The (001) surface of ScGa7N8 (Cm) was studied in the study of adsorption in HSE06 (starting from r2SCAN's structures), where its energy of adsorption of CO from the Heyd–Scuseria–Ernzerhof (HSE06) functional equals -1.09 eV.
The (110) surface of cadmium germanium diphosphide chalcopyrite was studied in the study of adsorption in HSE06 (starting from r2SCAN's structures), where its energy of adsorption of CO from the Heyd–Scuseria–Ernzerhof (HSE06) functional equals -0.18 eV.
The (010) surface of Ag2HgSiO4 (Fmm2) was studied in the study of adsorption in HSE06 (starting from r2SCAN's structures), where its energy of adsorption of CO from the Heyd–Scuseria–Ernzerhof (HSE06) functional equals -0.99 eV.
The (10-10) surface of hexagonal LaMg2ZnP3 (P63/mmc, #194) was studied in the study of adsorption in HSE06 (starting from r2SCAN's structures), where its energy of adsorption of CO from the Heyd–Scuseria–Ernzerhof (HSE06) functional equals -0.31 eV.